First-principles data

formula  symmetry  system  method  remark  result
B20 CoSi  P213  +1% biaxial strain in the (001) plane, other dimensions held  DFT-PBEsol  -  lowest optical-branch frequency at the BZ center (negative for an imaginary mode) 188.4 cm⁻¹
Zn2NBr  -  free-standing 2D crystal, isotropic in-plane strain of -1%  DFT-PBE  -  lowest optical-branch frequency at the BZ center (negative for an imaginary mode) 65.99 cm⁻¹
Al4AsP3  P-43m  -  DFT-PBE  -  lowest optical-branch frequency at the BZ center (negative for an imaginary mode) 120.5 cm⁻¹; average high-frequency dielectric constant 8.457; long-wavelength refractive index n_∞ averaged over polarisation directions 2.908; optical anisotropy Δn (n_e − n_o) 0.000
BaB6  Pm-3m  -  DFT-PBE  -  lowest optical-branch frequency at the BZ center (negative for an imaginary mode) 182.5 cm⁻¹
ZrSiS  P4/nmm  -  revPBE  -  lowest optical-branch frequency at the BZ center (negative for an imaginary mode) 128.2 cm⁻¹
rhombohedral MoS2  -  -  rVV10  -  lowest optical-branch frequency at the BZ center (negative for an imaginary mode) 269.5 cm⁻¹
YAlGa  Cmcm  -  SevenNet-l3i5 (machine-learned potential)  -  lowest optical-branch frequency at the BZ center (negative for an imaginary mode) 69.09 cm⁻¹
rhombohedral BiAlO3  R3c  -  DFT-PBEsol  -  lowest optical-branch frequency at the BZ center (negative for an imaginary mode) 83.72 cm⁻¹; average high-frequency dielectric constant 6.233
TiGe2O6  C222  on the lattice of TiSi2O6  DFT-PBE  -  lowest optical-branch frequency at the BZ center (negative for an imaginary mode) -169.4 cm⁻¹; average high-frequency dielectric constant 3.002
SnMgSeTe  P3m1  -  DFT-PBE  -  lowest optical-branch frequency at the BZ center (negative for an imaginary mode) 50.09 cm⁻¹
Al3GaO6  Cm  -4.5% biaxial strain in the (010) plane  DFT (r2SCAN)  -  lowest optical-branch frequency at the BZ center (negative for an imaginary mode) 163.7 cm⁻¹
WS3  Pm-3m  -  rev-vdW-DF2  doubtful  lowest optical-branch frequency at the BZ center (negative for an imaginary mode) 58.18 cm⁻¹
3C-SiC  -  ε = -1.5% along [001], all other strain components zero  PBE+D3(BJ)  -  lowest optical-branch frequency at the BZ center (negative for an imaginary mode) 806.6 cm⁻¹
galena (PbS)  -  (001)-plane biaxial strain: -0.75%  DFT-PBE  doubtful  lowest optical-branch frequency at the BZ center (negative for an imaginary mode) 45.43 cm⁻¹
MgZn3O4  Pmm2  at 10 GPa  DFT-PBEsol  -  lowest optical-branch frequency at the BZ center (negative for an imaginary mode) 84.72 cm⁻¹
CuAu-ordered InGaSb2  -  (001)-plane biaxial strain: +1%  DFT-PBEsol  -  lowest optical-branch frequency at the BZ center (negative for an imaginary mode) 42.59 cm⁻¹
GaAl2BAs4  P3m1  -  SevenNet-0 (machine-learned potential)  -  lowest optical-branch frequency at the BZ center (negative for an imaginary mode) 51.12 cm⁻¹
Bi2Te3  -  free-standing 2D crystal, isotropic in-plane strain of +2.25%  DFT (LDA)  -  lowest optical-branch frequency at the BZ center (negative for an imaginary mode) 40.22 cm⁻¹
wurtzite CuCl  -  (0001)-plane biaxial strain: -1.5%  DFT-PBEsol  -  lowest optical-branch frequency at the BZ center (negative for an imaginary mode) 40.15 cm⁻¹
In3Sn  Pmmn  -  MACE-MPA-0 (machine-learned potential)  -  lowest optical-branch frequency at the BZ center (negative for an imaginary mode) 18.92 cm⁻¹
Fe2PtCo  Pmmm  -  EAM (force field)  -  lowest optical-branch frequency at the BZ center (negative for an imaginary mode) 86.85 cm⁻¹
V2O5  C2/m  on the lattice of Ta2O5  DFT-PBE  -  lowest optical-branch frequency at the BZ center (negative for an imaginary mode) -134.6 cm⁻¹
4H-Ge  P6_3/mmc  -  DFT-PBE  -  lowest optical-branch frequency at the BZ center (negative for an imaginary mode) 49.60 cm⁻¹
LaIr3Ge2  P6/mmm  +3% [1-100] uniaxial strain  DFT-PBE  -  lowest optical-branch frequency at the BZ center (negative for an imaginary mode) 37.49 cm⁻¹
Sc3InN4  Pm-3m  -  DFT (LDA)  -  lowest optical-branch frequency at the BZ center (negative for an imaginary mode) 161.0 cm⁻¹
Li6PBi  P-6m2  (0001)-plane biaxial strain: -1.5%  DFT-PBE  -  lowest optical-branch frequency at the BZ center (negative for an imaginary mode) 81.05 cm⁻¹
Sr2ZrRuO6  I4/m  -  MACE-MPA-0 (machine-learned potential)  -  lowest optical-branch frequency at the BZ center (negative for an imaginary mode) -44.69 cm⁻¹
SrEuAl8  Cmmm  -  PET-OMat-S (machine-learned potential)  -  lowest optical-branch frequency at the BZ center (negative for an imaginary mode) 66.86 cm⁻¹
MgAl2S4  Fd-3m  -  DFT (LDA)  -  lowest optical-branch frequency at the BZ center (negative for an imaginary mode) 126.2 cm⁻¹
Al5P3As2  R3m  +1% [0001] uniaxial strain  DFT-PBE  -  lowest optical-branch frequency at the BZ center (negative for an imaginary mode) 60.64 cm⁻¹
MgHgTe2  P3m1  -  WC  -  lowest optical-branch frequency at the BZ center (negative for an imaginary mode) 28.19 cm⁻¹
LaAl2Ge2  P-3m1  +1.5% equibiaxial strain in (0001), other strain components zero  PET-MAD-S 1.6 (machine-learned potential)  -  lowest optical-branch frequency at the BZ center (negative for an imaginary mode) 91.66 cm⁻¹